| Formula | System | Method | Remark | Relative lowering of the 300 K lattice thermal conductivity [%] | Added lattice thermal resistivity Δ(1/κ$_{L}$) at 300 K [m K/kW] |
|---|---|---|---|---|---|
| Si | Rh$_{Si}$, neutral charge state, 1 unpaired electron, defect concentration 1 × 10²⁰ cm⁻³ | r²SCAN + T-matrix and Boltzmann transport | this method missed its lab check; leaves out scattering by the defect's spin or reorientation; rough, as its electronic state depends on the k-points | 71 | 15 |